PBEsol+DMFT gives MnFe5CoNi (space group Immm) (-1.5% biaxial strain in the (001) plane) a largest lasting moment of a d shell in the paramagnet of 2.124 μB and a largest instantaneous moment of a d shell of 2.797 μB.

PBEsol+DMFT predicts that VMnIrRh (space group Pmmm) (+1.5% biaxial strain in the (001) plane) has a largest lasting moment of a d shell in the paramagnet of 1.960 μB, a largest instantaneous moment of a d shell of 2.717 μB and a mass enhancement of the quasiparticles of 3.274.

PBEsol+DMFT gives Mn4AuSn5 (space group P4/mmm) a largest lasting moment of a d shell in the paramagnet of 2.892 μB and a largest instantaneous moment of a d shell of 3.177 μB.

PBEsol+DMFT gives zincblende cobalt mononitride (-1% biaxial strain in the (110) plane) a largest lasting moment of a d shell in the paramagnet of 0.283 μB, a largest instantaneous moment of a d shell of 1.642 μB and a mass enhancement of the quasiparticles of 1.466.

PBEsol+DMFT predicts that Co2PtNi3 (space group P3m1) has a largest lasting moment of a d shell in the paramagnet of 1.253 μB, a largest instantaneous moment of a d shell of 1.767 μB and a mass enhancement of the quasiparticles of 2.863.

PBEsol+DMFT predicts that Mn2CuNiSe4 (space group P-42m) has a largest lasting moment of a d shell in the paramagnet of 3.623 μB and a largest instantaneous moment of a d shell of 3.802 μB.

PBEsol+DMFT gives ReNi7 (space group Fm-3m) a largest lasting moment of a d shell in the paramagnet of 0.471 μB, a largest instantaneous moment of a d shell of 1.046 μB and a mass enhancement of the quasiparticles of 1.657.

PBEsol+DMFT gives Co2Pt2NiAl5 (space group Amm2) a largest lasting moment of a d shell in the paramagnet of 0.319 μB, a largest instantaneous moment of a d shell of 1.352 μB and a mass enhancement of the quasiparticles of 1.386.